rev-vdW-DF2 run on clean monoclinic HfO2(-111), ordered monolayer of the alcohol C10H5F17O (R-OH → RO* + H*, R = 1H,1H,2H,2H-perfluorodecyl, H* on a surface anion), molecules packed at 3.44 per nm², 3 to a cell (remark: protons moved, so the layer isn't quite the equation's product) finished: total number of gauche linkages in the tails = 2 per cell, mean count of surface attachment bonds = 1 per molecule, mean molecule–substrate oxygen–hafnium bond distance = 2.12 Å
rev-vdW-DF2 run on adsorbate-free Cu(100) surface, ordered monolayer of the thiol C4H10S (R-SH → RS* + ½ H2, R = butyl), molecules packed at 5.26 per nm², 2 to a cell (remark: without the metal adatoms that real thiolates bind) finished: total number of gauche linkages in the tails = 0 per cell, mean count of surface attachment bonds = 4 per molecule, mean molecule–substrate sulfur–copper bond distance = 2.38 Å
rev-vdW-DF2 run on adsorbate-free Mo(110) surface, ordered monolayer of the phosphonic acid C8H19O3P (R-PO(OH)2 → RPO3H* + ½ H2, R = octyl), molecules packed at 3.58 per nm², 1 to a cell finished: total number of gauche linkages in the tails = 0 per cell, mean count of surface attachment bonds = 3 per molecule, mean molecule–substrate oxygen–molybdenum bond distance = 2.24 Å
rev-vdW-DF2 run on bare W(110), ordered monolayer of the alkyne C20H38 (R-C≡CH → RCC* + ½ H2, R = octadecyl), 4.72 molecules per nm², 1 per cell finished: total number of gauche linkages in the tails = 0 per cell, mean count of surface attachment bonds = 6 per molecule, mean molecule–substrate carbon–tungsten bond distance = 2.23 Å